According to HSE06, the N_O–P_Si complex in low quartz (SiO₂) (charge +1, spin 1/2, about C1 symmetry, nucleus: O with 1 P at 1.53 Å and 1 Si at 1.68 Å, 2.53 Å from the atom with the most spin) has a ¹⁷O isotropic hyperfine coupling constant of -3.41 MHz, an axial component of the ¹⁷O hyperfine tensor, (A∥ − A_iso)/2 of -7.02 MHz, a ¹⁷O CQ of -7.22 MHz, an asymmetry parameter η of 0.11, a site spin magnetisation (Voronoi-cell integration) of 0.035 electrons and an integrated s spin density inside the atomic PAW sphere of 0.001 electrons.

According to r2SCAN on HSE06 geometries, a vacancy of O in monoclinic HfO2 (P21/c) (charge +1, spin 1/2, on the O site with 3 Hf at a mean 2.08 Å, about C1 symmetry, nucleus: O with 4 Hf at 2.11 to 2.31 Å, 4.41 Å from the atom with the most spin) (remark: in a test radical the isotropic part was over 25% off the all-electron value) has a ¹⁷O isotropic hyperfine coupling constant of -16.0 MHz and an axial component of the ¹⁷O hyperfine tensor, (A∥ − A_iso)/2 of -4.64 MHz.